DFT results

We ran r²SCAN on rhombohedral Li3K3P2 (space group R-3m) (temperature: 500, phases: crystal) and found that its volume of the crystal at 500 K, by ab initio dynamics is 28.18 Å³ per atom.